r²SCAN gives monoclinic gadolinium pyrogermanate (Gd2Ge2O7) (space group C2/m) a max. atomic-sphere spin moment ms of 6.86 Bohr magnetons.
r²SCAN gives orthorhombic Co3Cs2S4 (space group Ibam) a max. atomic-sphere spin moment ms of 2.26 Bohr magnetons and a ΔE (lowest non-altermagnetic order minus lowest altermagnetic order) of -70 meV per magnetic atom.
r²SCAN+U gives monoclinic SrCuTe2O6 (space group C2/c) a max. atomic-sphere spin moment ms of 0.68 Bohr magnetons and a ΔE (lowest non-altermagnetic order minus lowest altermagnetic order) of -3.2 meV per magnetic atom.
r²SCAN+rVV10 predicts that monoclinic C2H5CuO4P (space group P2_1/c) has a max. atomic-sphere spin moment ms of 0.71 Bohr magnetons, a mean spin-splitting energy over the uppermost 1 eV of the occupied bands of 0.016 eV and a mean spin splitting ⟨ΔEs⟩ of the empty bands (lowest 1 eV) of 0.001 eV.
r²SCAN+U+rVV10 predicts that trigonal SnMnSrBr6 (space group P-31c) has a max. atomic-sphere spin moment ms of 4.56 Bohr magnetons.
r²SCAN+U predicts that triclinic Co(VO)2(PO4)2·4H2O (space group P-1) has a max. atomic-sphere spin moment ms of 2.62 Bohr magnetons.
r²SCAN predicts that tetragonal AgVSb (space group P4/nmm) has a max. atomic-sphere spin moment ms of 1.44 Bohr magnetons.
r²SCAN+U predicts that orthorhombic Fe3MnO5 (space group Cmcm) has a max. atomic-sphere spin moment ms of 4.15 Bohr magnetons and a ΔE (lowest non-altermagnetic order minus lowest altermagnetic order) of -12 meV per magnetic atom.
r²SCAN+U predicts that monoclinic MoCsP2O7 (space group P2_1/c) has a max. atomic-sphere spin moment ms of 1.76 Bohr magnetons and a ΔE (lowest non-altermagnetic order minus lowest altermagnetic order) of -0.6 meV per magnetic atom.
r²SCAN predicts that orthorhombic Zn2PdTi3 (space group Pmmm) has a max. atomic-sphere spin moment ms of 0.74 Bohr magnetons.
r²SCAN+U gives monoclinic CdCu2Tl3F9 (space group C2) a max. atomic-sphere spin moment ms of 0.80 Bohr magnetons and a ΔE (lowest non-altermagnetic order minus lowest altermagnetic order) of -4.3 meV per magnetic atom.
r²SCAN+U predicts that monoclinic Co3(PO4)2·H2O (space group P2_1/c) has a max. atomic-sphere spin moment ms of 2.62 Bohr magnetons, a mean spin-splitting energy over the uppermost 1 eV of the occupied bands of 0.010 eV and a mean spin splitting ⟨ΔEs⟩ of the empty bands (lowest 1 eV) of 0.003 eV.
r²SCAN+rVV10 predicts that K(O2)F2 (space group C2/m) has a max. atomic-sphere spin moment ms of 0.31 Bohr magnetons.
r²SCAN predicts that rhombohedral AuMn2C (space group R-3m) has a max. atomic-sphere spin moment ms of 2.74 Bohr magnetons.
r²SCAN+rVV10 predicts that orthorhombic SnHgEuS4 (space group Ama2) has a max. atomic-sphere spin moment ms of 6.81 Bohr magnetons and a ΔE (lowest non-altermagnetic order minus lowest altermagnetic order) of -0.4 meV per magnetic atom.
r²SCAN gives monoclinic SnSc6S3 (space group P2_1/m) a max. atomic-sphere spin moment ms of 0.24 Bohr magnetons.